{"compound": "orthorhombic CaRh2Sn2", "space_group": "No. 69", "method": "PBEsol", "density of states within about 0.4 eV of the Fermi level [states/eV per atom]": 0.440, "highest zone-centre vibration of the computed cell [cm⁻¹]": 240.5}
{"compound": "HgScAu2Si2", "space_group": "Amm2", "method": "HSE03", "density of states within about 0.4 eV of the Fermi level [states/eV per atom]": 0.247}
{"compound": "CdAu5Ag2", "space_group": "Immm", "method": "PBEsol", "density of states within about 0.4 eV of the Fermi level [states/eV per atom]": 0.293, "highest zone-centre vibration of the computed cell [cm⁻¹]": 165.8, "energy of mixing from Au3Ag and Cd3Ag in the Cmmm structure [meV/atom]": -61.64}
{"compound": "HfPt4Se9Te", "space_group": "P3m1", "system": "+2.4% biaxial strain in the (0001) plane, other dimensions held", "method": "GFN1-xTB (tight binding)", "remark": "doubtful: it relaxed to a cell whose proportions differ from the given one's by over 8%", "density of states within about 0.4 eV of the Fermi level [states/eV per atom]": 0.614, "energy relative to the unstrained cell [meV/atom]": 11.37, "mean in-plane stress, positive in tension [GPa]": 3.653}
{"compound": "orthorhombic ZrZnAlIn", "space_group": "No. 47", "method": "LDA", "density of states within about 0.4 eV of the Fermi level [states/eV per atom]": 0.284}
{"compound": "Mg3Pt6CoNi2", "space_group": "C2/m", "method": "GAM", "remark": "doubtful: it relaxed to a cell whose proportions differ from the given one's by over 8%", "density of states within about 0.4 eV of the Fermi level [states/eV per atom]": 0.919, "spin polarisation near the Fermi level [%]": -62.23, "largest spin moment on one atom [μB]": 2.167}
{"compound": "orthorhombic Hf2RuTiO8", "space_group": "No. 65", "system": "at the lattice parameters of Hf2ZrTiO8", "method": "PBEsol", "density of states within about 0.4 eV of the Fermi level [states/eV per atom]": 0.291, "spin polarisation near the Fermi level [%]": -92.85, "largest spin moment on one atom [μB]": 1.432}
{"compound": "orthorhombic RuIr2", "space_group": "No. 63", "system": "at the lattice parameters of RuCu2", "method": "PBEsol", "density of states within about 0.4 eV of the Fermi level [states/eV per atom]": 0.840, "Drude plasma energy (mean over directions) [eV]": 9.119, "resistivity times mean free path, ρλ (mean over directions) [10⁻¹⁶ Ω m²]": 4.252}
{"compound": "tetragonal PdPt5Sn2", "space_group": "No. 139", "method": "PBEsol", "density of states within about 0.4 eV of the Fermi level [states/eV per atom]": 0.332, "shear modulus (Hill average) [GPa]": 72.46, "Young's modulus (Hill average) [GPa]": 196.1, "highest zone-centre vibration of the computed cell [cm⁻¹]": 195.9, "energy of mixing from Pt3Sn and Pd3Sn in the Pm-3m structure [meV/atom]": -13.06, "Poisson's ratio (Hill average)": 0.353}
{"compound": "orthorhombic Mo2WRh5", "space_group": "No. 38", "method": "HSE06", "density of states within about 0.4 eV of the Fermi level [states/eV per atom]": 0.542, "highest zone-centre vibration of the computed cell [cm⁻¹]": 256.0, "energy of mixing from Mo3Rh5 and W3Rh5 in the Amm2 structure [meV/atom]": -9.220}
{"compound": "trigonal VTa3Nb2C6", "space_group": "No. 156", "system": "at the lattice parameters of HfTa3Nb2C6", "method": "r2SCAN", "density of states within about 0.4 eV of the Fermi level [states/eV per atom]": 0.388}
{"compound": "Nb6C2ON3", "space_group": "Cm", "system": "+2.4% biaxial strain in the (001) plane, other dimensions held", "method": "MS-PBEl", "density of states within about 0.4 eV of the Fermi level [states/eV per atom]": 0.156}